Simulation summary

vdW-DF run on NbSeS in #164, m/n superlattice, m = 4, n = 4 finished: density of states N(E) averaged over approximately EF ± 0.4 eV = 0.560 states/eV per atom
mBEEF run on Ti3Ag3Pt2 in #166, m/n superlattice, m = 1, n = 1 finished: density of states N(E) averaged over approximately EF ± 0.4 eV = 1.005 states/eV per atom
optB88-vdW run on CaPd2SiP in #107 finished: density of states N(E) averaged over approximately EF ± 0.4 eV = 0.438 states/eV per atom
HSE run on Zn2CrWN4 in #156, m/n superlattice, m = 2, n = 2 finished: density of states N(E) averaged over approximately EF ± 0.4 eV = 0.037 states/eV per atom
GGA-PBEsol run on NbMo2 in #164 finished: density of states N(E) averaged over approximately EF ± 0.4 eV = 0.546 states/eV per atom, Hill-averaged shear modulus GH = 102.6 GPa, modulus of elasticity (Hill average) = 270.5 GPa, elastic tensor component C11 = 378.4 GPa, elastic tensor component C12 = 173.8 GPa, elastic tensor component C13 = 194.3 GPa
GGA-PBEsol run on Hf6SnGeN2 in #12, m/n superlattice, m = 2, n = 2 finished: density of states N(E) averaged over approximately EF ± 0.4 eV = 0.428 states/eV per atom
MS1 run on CdPbZr6 in #129, m/n superlattice, m = 2, n = 2 finished: density of states N(E) averaged over approximately EF ± 0.4 eV = 0.971 states/eV per atom
GGA-PBEsol run on Ti2CdAu in #99, m/n superlattice, m = 1, n = 1 (remark: doubtful: the average over energy may be far from the value at the Fermi level itself, and can even change the other way) finished: density of states N(E) averaged over approximately EF ± 0.4 eV = 0.795 states/eV per atom
WC run on fluorite-type platinum dialuminide finished: density of states N(E) averaged over approximately EF ± 0.4 eV = 0.394 states/eV per atom
r²SCAN run on WCr5 in #65 finished: density of states N(E) averaged over approximately EF ± 0.4 eV = 0.653 states/eV per atom
MS-PBEl run on Co3Al in Fm-3m finished: density of states N(E) averaged over approximately EF ± 0.4 eV = 0.838 states/eV per atom, spin polarization around the Fermi energy = -59.56 %, largest local spin magnetic moment μ_spin = 1.930 Bohr magnetons
r2SCAN+rVV10 run on TaMoV2C2 in #6 finished: density of states N(E) averaged over approximately EF ± 0.4 eV = 0.498 states/eV per atom
r²SCAN run on VCo2Si3 in #160 finished: density of states N(E) averaged over approximately EF ± 0.4 eV = 0.454 states/eV per atom
LDA run on Nb2NiRu in Pmma, 2 + 2 superlattice finished: density of states N(E) averaged over approximately EF ± 0.4 eV = 0.983 states/eV per atom
LDA run on ScNi in #221 finished: density of states N(E) averaged over approximately EF ± 0.4 eV = 0.700 states/eV per atom
r²SCAN run on Ba2CuO3 in #71 finished: density of states N(E) averaged over approximately EF ± 0.4 eV = 0.121 states/eV per atom